Simulation summary

According to GW (G0W0 from r2SCAN), Cs$_2$AgTaS$_4$ (space group C2, #5) (start: r²SCAN) has a theoretical electronic band gap of 4.15 eV.